Relaxed structures from a DFT study of the ligand transfer F* + Zn(C2H5)2 → C2H5* + ZnF(C2H5), which hands C2H5 to a top Zr atom (originally bonded to 6 F) on β-ZrF4(100)

They can include metastable forms and reference structures, such as a clean host or a free molecule. Learned potentials proposed many of the starting structures, and made any amorphous part.

A slab (C4F128H10ZnZr32), relaxed in r2SCAN+rVV10 with the first 54 atoms held:
175
Lattice="12.5928 0 0 3.1541 12.1914 0 0 0 30" pbc="T T F"
F 8.293 0.229 6.013
F 3.203 1.425 6
F 3.574 6.325 6.014
F 11.076 7.521 6
F 10.513 4.226 6.604
F 6.764 6.041 6.618
F 5.794 10.322 6.604
F 14.638 12.137 6.617
F 1.495 4.386 6.896
F 9.369 10.482 6.896
F 5.878 0.895 7.079
F 13.751 6.991 7.079
F 4.005 3.724 7.285
F 11.879 9.819 7.285
Zr 4.113 1.719 7.613
Zr 2.83 5.574 7.57
Zr 11.987 7.815 7.613
Zr 10.704 11.67 7.57
F 10.845 2.102 8.087
F 6.126 8.197 8.088
F 8.74 5.354 8.188
F 4.021 11.45 8.188
F 11.486 5.972 8.32
F 6.767 12.068 8.32
F 4.787 5.819 8.4
F 12.66 11.915 8.4
Zr 11.532 0.152 8.48
Zr 10.416 4.125 8.471
Zr 6.812 6.248 8.48
Zr 5.697 10.221 8.471
F 7.436 0.999 9.049
F 2.662 2.151 9
F 2.717 7.094 9.049
F 10.536 8.247 9.001
F 0.376 1.393 9.327
F 5.309 2.244 9.284
F 8.855 3.015 9.265
F 12.305 3.808 9.312
F 6.688 4.335 9.289
F 8.249 7.488 9.327
F 13.182 8.34 9.285
F 4.135 9.111 9.265
F 7.586 9.904 9.312
F 14.561 10.431 9.289
F 2.225 4.56 9.396
F 10.1 10.656 9.396
F 10.72 0.757 10.428
Zr 7.088 2.545 10.386
Zr 1.327 2.974 10.4
F 10.132 5.055 10.414
F 6.001 6.853 10.428
Zr 2.369 8.641 10.386
Zr 9.201 9.069 10.4
F 5.413 11.15 10.414
F 6.197 0.956 11.437
F 1.833 1.194 11.446
F 14.082 7.048 11.435
F 9.704 7.288 11.447
F 8.637 1.641 11.492
F 3.099 3.345 11.485
F 8.03 4.054 11.462
F 13.393 4.64 11.543
F 3.922 7.741 11.491
F 10.961 9.438 11.504
F 3.312 10.15 11.458
F 8.671 10.741 11.535
F 12.28 2.459 11.565
F 5.626 3.472 11.56
F 7.562 8.556 11.564
F 13.499 9.575 11.559
Zr 9.382 5.39 12.344
Zr 4.662 11.485 12.343
F 12.209 0.095 12.36
Zr 10.605 1.464 12.367
F 10.289 3.486 12.388
F 7.495 6.193 12.363
Zr 5.889 7.56 12.367
F 5.573 9.583 12.391
F 5.093 5.686 12.748
F 11.387 5.685 12.768
F 6.67 11.781 12.776
F 12.962 11.783 12.753
F 2.691 5.189 13.124
F 12.476 7.885 13.138
F 10.561 11.27 13.135
F 4.602 1.791 13.181
Zr 4.298 3.819 13.172
Zr 13.4 5.992 13.154
Zr 12.177 9.915 13.181
Zr 8.684 12.083 13.153
F 6.918 1.275 13.936
F 1.5 0.653 13.955
F 9.306 1.793 13.99
F 2.631 2.858 14.003
F 13.068 4.063 14.044
F 8.621 4.338 14.028
F 9.387 6.759 13.963
F 2.184 7.365 13.959
F 4.581 7.881 13.981
F 8.369 10.121 14.019
F 3.894 10.423 14.018
F 11.807 1.859 14.077
F 6.222 3.665 14.072
F 7.086 7.945 14.084
F 10.558 8.939 14.078
F 14.085 9.746 14.083
F 4.912 0.16 15.096
Zr 0.975 2.315 15.122
Zr 7.808 2.723 15.119
F 4.154 4.6 15.107
F 12.735 6.306 15.092
Zr 8.849 8.405 15.137
Zr 3.103 8.812 15.124
F 12.034 10.733 15.116
F 2.653 1.484 16.147
F 9.566 3.177 16.141
F 4.86 9.266 16.129
F 0.271 0.678 16.241
F 8.196 0.942 16.211
F 6.045 2.191 16.19
F 8.117 6.75 16.234
F 3.5 7.023 16.199
F 10.479 7.583 16.249
F 13.939 8.303 16.222
F 1.876 3.883 16.261
F 9.74 10.015 16.26
F 12.147 3.047 16.45
F 7.35 4.218 16.523
F 7.442 9.117 16.469
F 15.244 10.343 16.49
Zr 4.478 1.099 17.041
Zr 12.368 7.221 17.046
F 6.701 11.429 17.037
Zr 3.338 5.121 17.06
F 11.442 5.366 17.115
Zr 11.208 11.238 17.056
F 5.39 5.7 17.211
F 13.269 11.821 17.181
F 11.979 9.315 17.347
F 4.12 3.201 17.351
F 14.073 6.047 17.424
F 9.336 12.15 17.487
Zr 10.726 3.536 17.941
Zr 7.303 5.734 17.909
Zr 6 9.634 17.945
Zr 15.18 11.83 17.899
F 9.222 5.124 18.226
F 4.504 11.234 18.233
F 11.668 1.559 18.409
F 6.942 7.648 18.435
F 4.519 8.651 18.646
F 9.243 2.542 18.656
F 3.973 1.071 18.844
F 3.449 5.21 18.927
F 12.155 7.218 18.908
F 11.374 11.345 18.927
H 6.59 1.621 19.495
F 11.646 4.06 19.494
F 6.821 4.951 19.543
F 6.971 10.175 19.464
F 14.645 10.94 19.458
C 6.711 1.587 20.587
H 11.108 1.152 20.797
H 9.31 11.67 20.759
H 4.81 0.575 21.035
Zn 8.593 1.411 20.989
H 6.348 2.553 20.952
C 5.883 0.445 21.19
C 10.399 1.151 21.631
H 13.485 11.169 21.88
H 10.673 2.025 22.234
H 6.044 0.366 22.268
C 13.723 12.062 22.461
H 14.746 11.943 22.831
H 13.067 12.06 23.334

A slab (C4F128H10ZnZr32), relaxed in r2SCAN+rVV10 with the first 54 atoms held:
175
Lattice="12.5928 0 0 3.1541 12.1914 0 0 0 30" pbc="T T F"
F 8.293 0.229 6.013
F 3.203 1.425 6
F 3.574 6.325 6.014
F 11.076 7.521 6
F 10.513 4.226 6.604
F 6.764 6.041 6.618
F 5.794 10.322 6.604
F 14.638 12.137 6.617
F 1.495 4.386 6.896
F 9.369 10.482 6.896
F 5.878 0.895 7.079
F 13.751 6.991 7.079
F 4.005 3.724 7.285
F 11.879 9.819 7.285
Zr 4.113 1.719 7.613
Zr 2.83 5.574 7.57
Zr 11.987 7.815 7.613
Zr 10.704 11.67 7.57
F 10.845 2.102 8.087
F 6.126 8.197 8.088
F 8.74 5.354 8.188
F 4.021 11.45 8.188
F 11.486 5.972 8.32
F 6.767 12.068 8.32
F 4.787 5.819 8.4
F 12.66 11.915 8.4
Zr 11.532 0.152 8.48
Zr 10.416 4.125 8.471
Zr 6.812 6.248 8.48
Zr 5.697 10.221 8.471
F 7.436 0.999 9.049
F 2.662 2.151 9
F 2.717 7.094 9.049
F 10.536 8.247 9.001
F 0.376 1.393 9.327
F 5.309 2.244 9.284
F 8.855 3.015 9.265
F 12.305 3.808 9.312
F 6.688 4.335 9.289
F 8.249 7.488 9.327
F 13.182 8.34 9.285
F 4.135 9.111 9.265
F 7.586 9.904 9.312
F 14.561 10.431 9.289
F 2.225 4.56 9.396
F 10.1 10.656 9.396
F 10.72 0.757 10.428
Zr 7.088 2.545 10.386
Zr 1.327 2.974 10.4
F 10.132 5.055 10.414
F 6.001 6.853 10.428
Zr 2.369 8.641 10.386
Zr 9.201 9.069 10.4
F 5.413 11.15 10.414
F 6.199 0.956 11.438
F 1.832 1.193 11.447
F 14.083 7.048 11.435
F 9.704 7.288 11.448
F 8.638 1.642 11.492
F 3.098 3.344 11.486
F 8.03 4.054 11.461
F 13.392 4.64 11.542
F 3.922 7.74 11.491
F 10.961 9.438 11.504
F 3.312 10.15 11.46
F 8.671 10.741 11.535
F 12.28 2.46 11.565
F 5.626 3.473 11.56
F 7.561 8.557 11.564
F 13.499 9.575 11.56
Zr 9.382 5.39 12.344
Zr 4.661 11.485 12.343
F 12.21 0.095 12.361
Zr 10.605 1.464 12.367
F 10.289 3.487 12.39
F 7.495 6.194 12.362
Zr 5.889 7.561 12.367
F 5.573 9.584 12.393
F 5.093 5.686 12.751
F 11.387 5.685 12.768
F 6.669 11.78 12.776
F 12.961 11.783 12.752
F 2.692 5.187 13.123
F 12.478 7.885 13.141
F 10.561 11.27 13.136
F 4.602 1.79 13.177
Zr 4.299 3.82 13.172
Zr 13.4 5.992 13.153
Zr 12.177 9.915 13.181
Zr 8.683 12.083 13.153
F 6.917 1.273 13.94
F 1.501 0.654 13.957
F 9.305 1.791 13.989
F 2.638 2.857 14.012
F 13.073 4.06 14.042
F 8.616 4.337 14.025
F 9.385 6.757 13.964
F 2.186 7.363 13.961
F 4.581 7.882 13.982
F 8.367 10.122 14.021
F 3.894 10.425 14.022
F 11.807 1.858 14.078
F 6.219 3.663 14.074
F 7.085 7.946 14.085
F 10.556 8.938 14.075
F 14.088 9.748 14.083
F 4.906 0.162 15.096
Zr 0.975 2.314 15.123
Zr 7.809 2.723 15.119
F 4.154 4.607 15.109
F 12.735 6.301 15.091
Zr 8.848 8.406 15.136
Zr 3.103 8.813 15.125
F 12.036 10.731 15.114
F 9.569 3.183 16.133
F 4.863 9.268 16.129
F 0.267 0.677 16.243
F 8.203 0.943 16.212
F 2.646 1.482 16.159
F 6.047 2.189 16.193
F 8.113 6.751 16.235
F 3.501 7.028 16.205
F 10.476 7.581 16.248
F 13.935 8.302 16.216
F 1.875 3.884 16.263
F 9.742 10.013 16.258
F 12.148 3.049 16.447
F 7.351 4.217 16.525
F 7.444 9.119 16.472
F 15.246 10.331 16.509
Zr 4.479 1.101 17.042
Zr 12.366 7.22 17.044
F 6.701 11.432 17.049
Zr 3.336 5.123 17.059
F 11.441 5.365 17.112
Zr 11.208 11.237 17.054
F 5.388 5.7 17.215
F 13.272 11.812 17.182
F 4.12 3.201 17.347
F 11.978 9.312 17.345
F 14.072 6.049 17.424
F 9.338 12.148 17.482
Zr 10.723 3.538 17.936
Zr 7.303 5.733 17.909
Zr 5.999 9.632 17.946
Zr 15.18 11.833 17.904
F 9.223 5.13 18.225
F 4.502 11.234 18.239
F 11.659 1.565 18.401
F 6.938 7.647 18.436
F 9.231 2.548 18.64
F 4.515 8.652 18.646
F 4.006 1.077 18.854
F 3.445 5.204 18.926
F 12.153 7.214 18.906
F 11.376 11.34 18.923
H 6.662 1.562 19.509
F 11.638 4.061 19.493
F 6.825 4.948 19.544
F 6.965 10.17 19.469
F 14.645 11.009 19.499
C 6.758 1.554 20.604
H 11.166 1.432 20.814
H 9.473 11.615 20.82
H 6.34 2.508 20.943
H 4.902 0.448 21.001
Zn 8.644 1.495 21.028
C 5.972 0.384 21.208
C 10.472 1.421 21.66
H 10.739 3.539 22.147
H 10.626 0.453 22.15
H 6.088 0.347 22.294
C 10.827 2.561 22.625
H 11.854 2.48 22.996
H 10.172 2.57 23.499

A slab (C4F128H10ZnZr32), relaxed in r2SCAN+rVV10 with the first 54 atoms held:
175
Lattice="12.5928 0 0 3.1541 12.1914 0 0 0 30" pbc="T T F"
F 8.293 0.229 6.013
F 3.203 1.425 6
F 3.574 6.325 6.014
F 11.076 7.521 6
F 10.513 4.226 6.604
F 6.764 6.041 6.618
F 5.794 10.322 6.604
F 14.638 12.137 6.617
F 1.495 4.386 6.896
F 9.369 10.482 6.896
F 5.878 0.895 7.079
F 13.751 6.991 7.079
F 4.005 3.724 7.285
F 11.879 9.819 7.285
Zr 4.113 1.719 7.613
Zr 2.83 5.574 7.57
Zr 11.987 7.815 7.613
Zr 10.704 11.67 7.57
F 10.845 2.102 8.087
F 6.126 8.197 8.088
F 8.74 5.354 8.188
F 4.021 11.45 8.188
F 11.486 5.972 8.32
F 6.767 12.068 8.32
F 4.787 5.819 8.4
F 12.66 11.915 8.4
Zr 11.532 0.152 8.48
Zr 10.416 4.125 8.471
Zr 6.812 6.248 8.48
Zr 5.697 10.221 8.471
F 7.436 0.999 9.049
F 2.662 2.151 9
F 2.717 7.094 9.049
F 10.536 8.247 9.001
F 0.376 1.393 9.327
F 5.309 2.244 9.284
F 8.855 3.015 9.265
F 12.305 3.808 9.312
F 6.688 4.335 9.289
F 8.249 7.488 9.327
F 13.182 8.34 9.285
F 4.135 9.111 9.265
F 7.586 9.904 9.312
F 14.561 10.431 9.289
F 2.225 4.56 9.396
F 10.1 10.656 9.396
F 10.72 0.757 10.428
Zr 7.088 2.545 10.386
Zr 1.327 2.974 10.4
F 10.132 5.055 10.414
F 6.001 6.853 10.428
Zr 2.369 8.641 10.386
Zr 9.201 9.069 10.4
F 5.413 11.15 10.414
F 6.199 0.955 11.437
F 1.832 1.193 11.447
F 14.083 7.048 11.437
F 9.704 7.288 11.447
F 8.638 1.642 11.492
F 3.098 3.344 11.488
F 8.03 4.054 11.461
F 13.392 4.64 11.542
F 3.922 7.741 11.491
F 10.961 9.438 11.504
F 3.312 10.15 11.459
F 8.671 10.74 11.536
F 12.28 2.46 11.565
F 5.626 3.473 11.561
F 7.561 8.557 11.564
F 13.499 9.575 11.559
Zr 9.382 5.39 12.344
Zr 4.662 11.485 12.343
F 12.21 0.095 12.361
Zr 10.605 1.465 12.367
F 10.289 3.487 12.39
F 7.495 6.193 12.363
Zr 5.889 7.56 12.367
F 5.573 9.583 12.392
F 5.092 5.686 12.749
F 11.387 5.685 12.768
F 6.669 11.78 12.776
F 12.962 11.783 12.752
F 2.691 5.187 13.124
F 12.478 7.886 13.143
F 10.561 11.27 13.137
F 4.602 1.791 13.177
Zr 4.299 3.82 13.172
Zr 13.4 5.992 13.154
Zr 12.177 9.915 13.181
Zr 8.684 12.083 13.153
F 6.917 1.274 13.939
F 1.502 0.655 13.956
F 9.305 1.792 13.989
F 2.639 2.857 14.015
F 13.072 4.06 14.042
F 8.617 4.338 14.026
F 9.386 6.758 13.964
F 2.187 7.361 13.964
F 4.582 7.882 13.983
F 8.367 10.123 14.021
F 3.895 10.425 14.022
F 11.807 1.858 14.078
F 6.219 3.664 14.074
F 7.086 7.946 14.085
F 10.556 8.938 14.076
F 14.089 9.747 14.082
F 4.907 0.163 15.096
Zr 0.975 2.314 15.123
Zr 7.809 2.723 15.119
F 4.155 4.608 15.108
F 12.734 6.301 15.092
Zr 8.849 8.406 15.136
Zr 3.103 8.813 15.125
F 12.036 10.731 15.115
F 9.569 3.183 16.135
F 4.861 9.269 16.132
F 0.266 0.676 16.241
F 8.202 0.943 16.211
F 2.645 1.482 16.161
F 6.047 2.19 16.192
F 8.115 6.752 16.236
F 3.502 7.029 16.207
F 10.478 7.581 16.249
F 13.935 8.303 16.217
F 1.874 3.884 16.263
F 9.742 10.014 16.258
F 12.147 3.049 16.448
F 7.35 4.219 16.524
F 7.443 9.119 16.471
F 15.244 10.334 16.505
Zr 4.479 1.102 17.041
Zr 12.367 7.221 17.044
F 6.701 11.433 17.048
Zr 3.336 5.124 17.058
F 11.444 5.365 17.119
Zr 11.209 11.238 17.055
F 5.389 5.7 17.218
F 13.271 11.816 17.182
F 4.119 3.202 17.346
F 11.979 9.314 17.347
F 14.073 6.05 17.423
F 9.339 12.15 17.481
Zr 10.723 3.535 17.938
Zr 7.304 5.734 17.908
Zr 6.001 9.632 17.948
Zr 15.18 11.831 17.904
F 9.222 5.126 18.224
F 4.503 11.234 18.239
F 11.665 1.563 18.402
F 6.941 7.648 18.436
F 9.233 2.54 18.639
F 4.519 8.653 18.652
F 4.013 1.077 18.855
F 3.443 5.204 18.925
F 12.157 7.219 18.907
F 11.374 11.344 18.925
H 6.649 1.581 19.518
F 11.628 4.054 19.503
F 6.831 4.954 19.546
F 6.97 10.174 19.467
F 14.64 10.987 19.487
C 6.763 1.57 20.612
H 11.173 1.388 20.793
H 9.388 11.651 20.826
Zn 8.65 1.444 21.012
H 6.387 2.54 20.955
H 4.871 0.545 21.051
C 5.942 0.433 21.229
C 10.479 1.308 21.635
H 10.627 0.302 22.043
H 6.085 0.383 22.312
H 10.759 3.376 22.292
C 10.839 2.362 22.691
H 11.864 2.243 23.056
H 10.181 2.307 23.561

A slab (C2F127H5Zr32), relaxed in r2SCAN+rVV10 with the first 54 atoms held:
166
Lattice="12.5928 0 0 3.1541 12.1914 0 0 0 30" pbc="T T F"
F 8.293 0.229 6.014
F 3.203 1.425 6
F 3.574 6.325 6.014
F 11.076 7.521 6
F 10.513 4.226 6.604
F 6.764 6.041 6.618
F 5.794 10.322 6.604
F 14.638 12.137 6.618
F 1.495 4.386 6.896
F 9.369 10.482 6.896
F 5.878 0.895 7.079
F 13.751 6.991 7.079
F 4.005 3.724 7.285
F 11.879 9.819 7.285
Zr 4.113 1.719 7.613
Zr 2.83 5.574 7.57
Zr 11.987 7.815 7.613
Zr 10.704 11.67 7.57
F 10.845 2.102 8.087
F 6.126 8.197 8.088
F 8.74 5.354 8.188
F 4.021 11.45 8.188
F 11.486 5.972 8.32
F 6.767 12.068 8.32
F 4.787 5.819 8.4
F 12.66 11.915 8.4
Zr 11.532 0.152 8.48
Zr 10.416 4.125 8.471
Zr 6.812 6.248 8.48
Zr 5.697 10.221 8.471
F 7.436 0.999 9.049
F 2.662 2.151 9
F 2.717 7.094 9.049
F 10.536 8.247 9.001
F 0.376 1.393 9.327
F 5.309 2.244 9.284
F 8.855 3.015 9.265
F 12.305 3.808 9.312
F 6.688 4.335 9.289
F 8.249 7.488 9.327
F 13.182 8.34 9.285
F 4.135 9.111 9.265
F 7.586 9.904 9.312
F 14.561 10.431 9.289
F 2.225 4.56 9.396
F 10.1 10.656 9.396
F 10.72 0.757 10.428
Zr 7.088 2.545 10.386
Zr 1.327 2.974 10.4
F 10.132 5.055 10.414
F 6.001 6.853 10.428
Zr 2.369 8.641 10.386
Zr 9.201 9.069 10.4
F 5.413 11.15 10.414
F 6.191 0.962 11.45
F 14.089 7.044 11.431
F 9.707 7.287 11.444
F 1.835 1.196 11.458
F 8.637 1.641 11.492
F 3.109 3.344 11.472
F 8.029 4.054 11.459
F 13.395 4.635 11.545
F 3.922 7.74 11.49
F 10.952 9.44 11.512
F 3.313 10.15 11.456
F 8.667 10.749 11.531
F 12.283 2.458 11.571
F 5.625 3.464 11.566
F 7.566 8.555 11.565
F 13.495 9.58 11.551
Zr 9.382 5.39 12.34
Zr 4.662 11.485 12.346
F 12.209 0.093 12.358
Zr 10.608 1.462 12.368
F 10.289 3.483 12.388
F 7.497 6.195 12.362
Zr 5.888 7.56 12.366
F 5.579 9.584 12.38
F 12.959 11.784 12.749
F 5.098 5.681 12.754
F 11.385 5.68 12.762
F 6.667 11.783 12.799
F 2.696 5.198 13.114
Zr 13.397 5.995 13.15
F 12.47 7.882 13.103
F 10.558 11.26 13.146
F 4.599 1.788 13.226
Zr 4.292 3.817 13.167
Zr 12.178 9.913 13.182
Zr 8.685 12.078 13.161
F 6.925 1.268 13.941
F 1.478 0.635 13.985
F 9.31 1.791 13.988
F 2.59 2.868 13.954
F 8.616 4.342 14.019
F 9.392 6.764 13.959
F 2.17 7.358 13.975
F 4.578 7.88 13.974
F 8.38 10.096 13.995
F 3.9 10.41 14
F 11.815 1.839 14.096
F 6.223 3.665 14.071
F 13.062 4.09 14.062
F 7.079 7.949 14.081
F 10.589 8.927 14.117
F 14.076 9.731 14.068
F 4.953 0.109 15.123
Zr 0.979 2.326 15.133
Zr 7.812 2.725 15.112
F 4.142 4.573 15.109
F 12.701 6.342 15.082
Zr 8.845 8.4 15.134
Zr 3.102 8.818 15.124
F 12.049 10.755 15.119
F 2.748 1.511 16.073
F 9.568 3.202 16.112
F 4.861 9.254 16.141
F 8.221 0.951 16.223
F 6.044 2.191 16.181
F 8.06 6.754 16.198
F 3.505 7.019 16.188
F 9.729 10.021 16.246
F 1.889 3.862 16.282
F 10.435 7.566 16.291
F 13.956 8.312 16.254
F 0.42 0.766 16.417
F 12.127 3.09 16.405
F 15.251 10.391 16.385
F 7.351 4.211 16.526
F 7.44 9.146 16.467
Zr 4.5 1.11 17.047
Zr 12.363 7.222 17.035
Zr 11.191 11.233 17.048
Zr 3.345 5.128 17.06
F 11.457 5.38 17.147
F 6.677 11.466 17.137
F 5.39 5.714 17.2
F 11.962 9.299 17.307
F 13.234 11.763 17.298
F 4.128 3.213 17.384
F 14.074 6.038 17.392
F 9.361 12.163 17.482
Zr 10.691 3.541 17.933
Zr 7.307 5.734 17.902
Zr 15.17 11.842 17.918
Zr 6 9.595 17.951
F 9.229 5.204 18.213
F 11.52 1.616 18.336
F 4.447 11.077 18.263
F 7.016 7.655 18.446
F 9.138 2.653 18.627
F 4.574 8.507 18.638
H 14.501 9.833 18.555
F 4.23 1.117 18.906
F 3.444 5.249 18.928
F 12.263 7.269 18.914
F 11.296 11.223 18.932
F 11.597 4.066 19.504
F 6.79 4.936 19.521
F 6.887 10.151 19.519
C 14.467 10.047 19.667
H 13.446 9.759 19.914
C 14.799 11.481 20.028
H 2.588 9.323 20.055
H 13.934 12.056 20.36
H 3.035 11.591 20.722

A slab (C4F128H10ZnZr32), relaxed in r2SCAN+rVV10 with the first 54 atoms held:
175
Lattice="12.5928 0 0 3.1541 12.1914 0 0 0 30" pbc="T T F"
F 8.293 0.229 6.013
F 3.203 1.425 6
F 3.574 6.325 6.014
F 11.076 7.521 6
F 10.513 4.226 6.604
F 6.764 6.041 6.618
F 5.794 10.322 6.604
F 14.638 12.137 6.617
F 1.495 4.386 6.896
F 9.369 10.482 6.896
F 5.878 0.895 7.079
F 13.751 6.991 7.079
F 4.005 3.724 7.285
F 11.879 9.819 7.285
Zr 4.113 1.719 7.613
Zr 2.83 5.574 7.57
Zr 11.987 7.815 7.613
Zr 10.704 11.67 7.57
F 10.845 2.102 8.087
F 6.126 8.197 8.088
F 8.74 5.354 8.188
F 4.021 11.45 8.188
F 11.486 5.972 8.32
F 6.767 12.068 8.32
F 4.787 5.819 8.4
F 12.66 11.915 8.4
Zr 11.532 0.152 8.48
Zr 10.416 4.125 8.471
Zr 6.812 6.248 8.48
Zr 5.697 10.221 8.471
F 7.436 0.999 9.049
F 2.662 2.151 9
F 2.717 7.094 9.049
F 10.536 8.247 9.001
F 0.376 1.393 9.327
F 5.309 2.244 9.284
F 8.855 3.015 9.265
F 12.305 3.808 9.312
F 6.688 4.335 9.289
F 8.249 7.488 9.327
F 13.182 8.34 9.285
F 4.135 9.111 9.265
F 7.586 9.904 9.312
F 14.561 10.431 9.289
F 2.225 4.56 9.396
F 10.1 10.656 9.396
F 10.72 0.757 10.428
Zr 7.088 2.545 10.386
Zr 1.327 2.974 10.4
F 10.132 5.055 10.414
F 6.001 6.853 10.428
Zr 2.369 8.641 10.386
Zr 9.201 9.069 10.4
F 5.413 11.15 10.414
F 6.197 0.956 11.435
F 1.833 1.194 11.446
F 14.08 7.048 11.433
F 9.705 7.288 11.448
F 8.637 1.641 11.494
F 3.099 3.346 11.486
F 8.03 4.052 11.465
F 13.393 4.64 11.543
F 3.921 7.739 11.491
F 10.962 9.44 11.502
F 3.312 10.149 11.459
F 8.671 10.741 11.535
F 12.28 2.459 11.565
F 5.626 3.472 11.561
F 7.563 8.555 11.565
F 13.499 9.575 11.56
Zr 9.382 5.389 12.345
Zr 4.661 11.485 12.343
F 12.209 0.095 12.36
Zr 10.605 1.464 12.367
F 10.289 3.487 12.389
F 7.495 6.191 12.363
Zr 5.889 7.56 12.366
F 5.574 9.583 12.389
F 5.092 5.686 12.75
F 11.387 5.684 12.77
F 6.669 11.782 12.776
F 12.961 11.784 12.756
F 2.692 5.189 13.127
F 12.474 7.885 13.142
F 10.562 11.273 13.138
F 4.601 1.791 13.178
Zr 4.298 3.82 13.173
Zr 13.4 5.993 13.152
Zr 12.176 9.915 13.182
Zr 8.684 12.084 13.15
F 6.917 1.279 13.933
F 1.499 0.655 13.954
F 9.307 1.794 13.995
F 2.633 2.858 14.006
F 13.068 4.062 14.042
F 8.627 4.335 14.037
F 9.385 6.757 13.963
F 2.186 7.369 13.951
F 4.582 7.881 13.981
F 8.363 10.125 14.019
F 3.896 10.423 14.018
F 11.806 1.859 14.076
F 6.222 3.667 14.074
F 7.085 7.943 14.083
F 10.549 8.942 14.064
F 14.087 9.749 14.08
F 4.914 0.165 15.094
Zr 0.973 2.316 15.121
Zr 7.807 2.721 15.122
F 4.153 4.599 15.111
F 12.747 6.303 15.09
Zr 8.848 8.408 15.132
Zr 3.101 8.811 15.122
F 12.034 10.721 15.119
F 2.646 1.484 16.148
F 4.857 9.263 16.13
F 0.265 0.677 16.236
F 8.19 0.932 16.209
F 6.046 2.192 16.193
F 9.554 3.152 16.174
F 8.125 6.754 16.238
F 3.495 7.021 16.197
F 10.485 7.592 16.234
F 13.936 8.304 16.22
F 1.872 3.884 16.263
F 9.738 10.016 16.258
F 12.145 3.042 16.451
F 7.349 4.22 16.526
F 7.44 9.118 16.461
F 15.242 10.345 16.484
Zr 4.475 1.099 17.038
Zr 12.365 7.218 17.043
F 6.701 11.429 17.024
Zr 3.335 5.12 17.062
F 11.426 5.37 17.086
Zr 11.204 11.233 17.062
F 5.388 5.699 17.216
F 13.262 11.817 17.199
F 4.117 3.198 17.352
F 14.069 6.048 17.43
F 11.977 9.312 17.356
F 9.331 12.15 17.489
Zr 10.736 3.544 17.95
Zr 7.304 5.74 17.907
Zr 6.002 9.638 17.941
Zr 15.183 11.829 17.896
F 9.222 5.122 18.229
F 4.511 11.244 18.225
F 11.67 1.551 18.422
F 6.938 7.655 18.425
F 9.292 2.559 18.745
F 4.519 8.663 18.65
F 3.963 1.058 18.839
F 3.447 5.205 18.929
F 12.13 7.203 18.903
F 11.349 11.338 18.935
F 11.73 4.099 19.447
F 14.669 10.907 19.445
H 6.585 1.668 19.503
F 6.982 10.181 19.453
F 6.828 4.999 19.562
C 6.695 1.702 20.597
H 11.699 1.918 20.894
H 6.48 2.736 20.885
H 8.969 11.913 20.903
H 4.666 1.032 21.126
Zn 8.512 1.256 21.082
C 5.708 0.743 21.278
H 13.638 11.935 21.421
C 10.178 0.687 21.882
C 11.349 1.674 21.898
H 5.874 0.704 22.357
H 12.209 1.28 22.45
H 11.08 2.624 22.366
H 9.914 0.426 22.914
